Simulation summary

- AlMgRbF₆ (Imma): r2SCAN meta-GGA E_g (r2SCAN, no SOC) 7.58 eV
- Ag₂S (P4/nmm): HSE06 hybrid DFT computed bandgap 0.85 eV; vs experiment: Ag2S (monoclinic, P21/c): band gap = 1.0 eV
- Tl2UI4F2 (C2/m): HSE06 hybrid DFT maximum absolute site-projected moment within U spheres 1.56 μB
- Y₂GeNbN₅ (Cmc2₁): r2SCAN + SOC valence-band spin splitting 0.00 meV, SOC-induced conduction-band spin splitting 0.00 meV
- Ir₂Y₃ (P-3m1), 193Ir Mössbauer resonance: r2SCAN meta-GGA Ir isomer shift δ (vs. Ir metal) 2.22 mm/s
- CuPtPdLa₂ (P2₁/m): r2SCAN meta-GGA imaginary dielectric function ε_2 (interband only) at 0.5 eV 68, imaginary dielectric function ε_2 (interband only) at 0.75 eV 49, imaginary dielectric function ε_2 (interband only) at 1 eV 34, imaginary dielectric function ε_2 (interband only) at 1.25 eV 25, imaginary dielectric function ε_2 (interband only) at 1.5 eV 19, imaginary dielectric function ε_2 (interband only) at 2 eV 12
- C24H26O6S2 (P-1): r2SCAN+rVV10 n-type DOS effective mass 5.0 m_e, conduction band effective density of states N_c at room temperature 2.8e+20 cm⁻³, gap to the next-higher conduction band 0.70 eV, hole effective mass m_h* 6.1 m_e, m_dh* 7.7 m_e, effective density of states in the valence band at room temperature 5.3e+20 cm⁻³
- Sn₂₃Co₆Y₇ (P-3m1): r2SCAN meta-GGA (remark: metallic, and in good metals electrons carry most of the heat) Pugh's ductility index (B/G) 1.56, longitudinal elastic wave velocity (v_l) 4.47 km s⁻¹, speed of sound (transverse waves) 2.63 km s⁻¹, average elastic wave velocity v_m 2.92 km s⁻¹, θ_D 309 K, minimum lattice thermal conductivity κ_min 0.69 W/(m·K)
- C₁₅H₁₇AuBrN₅ (P-1): r2SCAN+rVV10 shifted to the HSE06 gap RI (long-wavelength limit) 1.77, optical dielectric constant 3.14, refractive index at a wavelength of 589 nm 1.82, optical birefringence (λ → ∞) 0.149, Δn at 589 nm 0.163, constringence 23
- Sn₂AgPdBa (I-4m2): r2SCAN meta-GGA computed bandgap 0.00 eV
- TaFe2Zn (Fm-3m): r2SCAN meta-GGA formation enthalpy 0.07 eV atom⁻¹
- PtNiMo₂ (Pmmn): r2SCAN meta-GGA density of electronic states at ε_F 0.78 per eV per atom
- CaRbICl₂ (P4/mmm): r2SCAN+rVV10 n-type DOS effective mass 0.39 m_e, conduction band effective density of states N_c at room temperature 6e+18 cm⁻³, gap to the next-higher conduction band 0.21 eV, hole effective mass m_h* 1.9 m_e, m_dh* 3.6 m_e, effective density of states in the valence band at room temperature 1.7e+20 cm⁻³
- Cu₆TeSe₂ (C2/c): r2SCAN meta-GGA Cu–Se nearest-neighbor distance 2.37 Å, Cu–Te nearest-neighbor distance 2.52 Å
- C₁₀H₄Ba₂O₉ (C2/c): r2SCAN+rVV10 V/N 11.1 Å^3/atom
- TlK₂RbCl₄ (P2/m): r2SCAN + SOC SOC-corrected r2SCAN band gap 4.29 eV